Computed values

| Crystal | Symmetry | Case | Functional | Result |
|---|---|---|---|---|
| Ga<sub>5</sub>As<sub>3</sub>S<sub>3</sub> | Pmm2 | (312) surface plane | r2SCAN+rVV10 | surface energy σ 0.76 J m⁻² |
| InVF<sub>3</sub> | Pm-3m | - | DFT-HSE06 | calculated smallest valence-to-conduction band separation at the same k-point 2.23 eV |
| TaNbS3 | Cm | - | DFT-r2SCAN | magnetic moment per atom 0.20 μB per atom |
| Ba<sub>2</sub>RhH<sub>6</sub> | Fm-3m | (551) surface plane | DFT-r2SCAN | surface energy σ 0.58 J m⁻² |
| Fe<sub>3</sub>Ga<sub>2</sub> | P4/mmm | - | DFT-r2SCAN | mass density 8.09 g/cc; energy above the convex hull of competing phases 18 meV per atom; cohesive energy 4.04 eV per atom; electronic density of states at the Fermi level N(E<sub>F</sub>) 0.38 per eV per atom |
| Sc<sub>2</sub>Zr<sub>5</sub>GeSe<sub>14</sub> | P-1 | - | DFT-r2SCAN | mean surface energy of the equilibrium morphology 0.17 J m⁻²; proportion of the equilibrium particle surface occupied by the dominant facet type 76 %; particle flatness (Wulff model) 5.58; elongation of the Wulff shape 1.14; particle sphericity from the Wulff construction 0.56; 5 nm particle formation energy -1.456 eV per atom |
| Sr<sub>2</sub>P | R-3m | (0001) surface plane | DFT-r2SCAN | surface energy σ 0.26 J m⁻² |
| Ta<sub>4</sub>SiTe<sub>4</sub> | Pbam | - | DFT-r2SCAN | bulk modulus B<sub>0</sub> 21 GPa |
| SmBO<sub>3</sub> | C2/c | - | DFT-r2SCAN | heat of formation -3.31 eV per atom |
| KIn<sub>2</sub> | Imma | - | r2SCAN+rVV10 | mass density 4.78 g/cc; energy above the convex hull of competing phases -5 meV per atom; cohesive energy 2.33 eV per atom; electronic density of states at the Fermi level N(E<sub>F</sub>) 0.62 per eV per atom |
| Al2TeO6 | P42/mnm | - | DFT-HSE06 | calculated energy band gap 4.36 eV |
| MgZn<sub>4</sub>S<sub>5</sub> | I-4m2 | - | DFT-r2SCAN | shear modulus μ 32 GPa; Young's modulus of elasticity 83 GPa |
| La4Zn3Sb8 | I-42m | - | r2SCAN+rVV10 | magnetic moment per atom 0.00 μB per atom |
| CsSc<sub>18</sub>As<sub>12</sub>Te<sub>9</sub> | P-62m | - | r2SCAN+rVV10 | bulk modulus B<sub>0</sub> 37 GPa |
| LiSr<sub>3</sub>Ca<sub>2</sub>YMg<sub>11</sub>N<sub>12</sub> | Cm | - | DFT-r2SCAN | mass density 3.58 g/cc; energy above the convex hull of competing phases 20 meV per atom; cohesive energy 4.00 eV per atom |
| CdAs<sub>2</sub> | I4<sub>1</sub>22 | (110) surface plane | DFT-r2SCAN | surface energy σ 0.60 J m⁻² |